DFT results

We ran PBEsol on a Se substitutional on S (next to 4 W and 2 Zr) in ZrWS$_{2}$ [Pmm2] (dopant: Se, 25%) and found that its density of states within about 0.4 eV of the Fermi level is 0.608 states/eV per atom.

When a neutral Sc vacancy (site 2 of 3) in Sc$_{5}$InN$_{6}$ [P2/m] (pure-element reservoirs, 24-atom supercell) is calculated with PBE (remark: doubtful: it includes the strain energy of another functional's geometry), the formation energy is 9.23 eV.